| Crystal | Symmetry | System | Method | Remark | 3D migration energy barrier Em without zero-point correction [eV] | Migration energy for three-dimensional diffusion including zero-point energy [eV] |
|---|---|---|---|---|---|---|
| VSi2 | P6222 | He migration by the interstitial mechanism | r2SCAN meta-GGA | not checked against measurements; reaching this path from the most stable site may cost more | 0.35 | 0.33 |